Calculated properties

| crystal | space group | system | method | remark | result |
|---|---|---|---|---|---|
| monoclinic ZrO₂ | - | pair made of a N-for-O substitution and interstitial F, charge -1, spin 1/2, on the O site with 3 Zr at a mean 2.09 Å, about C1 symmetry, nucleus: Zr with 6 O at 2.07 to 2.35 Å, 1 N at 2.13 Å and 1 F at 2.54 Å, 2.13 Å from the atom with the most spin | PBEsol on HSE06 geometries | this charge is never the stable one; the isotropic part is numerically unsure by about 3 MHz; the isotropic part lacks core polarization | isotropic ⁹¹Zr hyperfine coupling a -3.99 MHz |
| Ti at the Σ17 (410)[001] symmetric tilt grain boundary in fcc Cu | - | substituting for Cu, 3.79 solute atoms per nm² | r2SCAN + Landauer transport | this method missed its lab check on pure metals' clean boundaries; may not be converged | specific resistance added to the clean boundary's 0.288 fΩ m²; specific resistance 0.417 fΩ m²; mean electron reflection probability 32.2 %; Landauer conductance per area 0.7706 ×10¹⁵ S/m² |
| gas-phase ligand-exchange reaction Ga(C₂H₅)₃ + GeH₄ → GaH(C₂H₅)₂ + GeH₃CH₂CH₃ | - | - | PBE0-D3(BJ)//ωB97X-D3(BJ) | not checked against measurements | activation enthalpy at 298 K (from separated reactants, singlet path) 111.8 kJ/mol |
| substrate-free HfO₂ film 6 cation layers thick, cut parallel to the (001) plane of the antipolar Pbca crystal | - | both faces clean, 1 O vacancy and 2 substitutional Al (Hf site, mid-film) per 52 Å² cell, (hkl) in the 10.0 × 5.2 × 5.0 Å setting | PBEsol on r2SCAN+rVV10 geometries | not checked against measurements; the doped film is only metastable | solution energy (taking up corundum and giving off monoclinic HfO2) 1.311 eV per Al; magnitude of the change on doping in the vacuum-level step 0.39 eV |
| H-terminated Ge(111) (one H per surface Ge atom) | - | etch step (*Ge)Si(OH)3 + HCl(g) → *GeH + SiCl(OH)3(g) (HCl breaking the last Si-Ge back bond), cell area 1.25 nm² | RPBE//r2SCAN+rVV10 | not checked against measurements | adsorption energy before reaction (negative if bound) -0.06 eV; reaction energy (from the separated reactants to the separated products) -0.87 eV; reaction energy (from the separated reactants to the adsorbed products, before desorption) -0.69 eV; desorption energy of the gaseous product -0.18 eV |
| the aqueous cleavage of the Si-Ge bond of SiH2-Ge on an edge of a ten-atom cage cut from silicon and capped with H, as on a (100) face, with Si elsewhere (a cluster model of SiGe) by HF | - | 3 further explicit waters, etchant at 1 mol/L, associative path | LC-ωPBE-D3(BJ)/SMD//B3LYP-D4 | this method missed its lab check | Gibbs energy of the reactant complex relative to the separated reactants (25 °C) 25.4 kJ/mol; Gibbs energy of the first transition state relative to the separated reactants (Si-F forms and H transfer, 25 °C) 89.1 kJ/mol; Gibbs energy of the first intermediate relative to the separated reactants (adduct, 25 °C) 82.0 kJ/mol; Gibbs energy of the second intermediate relative to the separated reactants (with the bond broken and a new group on the center, 25 °C) 101.0 kJ/mol; Gibbs energy of the third transition state relative to the separated reactants (2 H transfers, 25 °C) 93.8 kJ/mol; Gibbs energy of the product complex relative to the separated reactants (25 °C) -5.9 kJ/mol |
| HfZrO₄ | P1̄ | Mn-for-Zr substitution, alloy with ordered site occupancies | r²SCAN | - | Bader charge of the Mn atom (defect charge +1) 2.02 e; Bader charge of the Mn atom (defect charge 0) 2.00 e; Bader charge of the Mn atom (defect charge -1) 1.84 e; Bader charge of the Mn atom (defect charge -2) 1.54 e |
| perovskite SrZrO3 with 1 Mg for Zr and 1 O vacancy in 8 formula units | - | lowest arrangement found, stress-free, space group P1, pseudocubic axes a ≤ b ≤ c, single domain at 0 K and fixed strain | GGA-PBEsol | not checked against measurements; the cell is polar, so this may be a frozen ferroelectric's response | permittivity between fields of ±1 MV/cm (along b) 35.2; polarization induced by 1 MV/cm (along b, in the stiffer sense) 3.01 μC/cm²; energy density stored at 1 MV/cm (along b, in the stiffer sense) 1.50 J/cm³; polarization induced by 1 MV/cm (along b, in the softer sense) 3.05 μC/cm²; energy density stored at 1 MV/cm (along b, in the softer sense) 1.53 J/cm³ |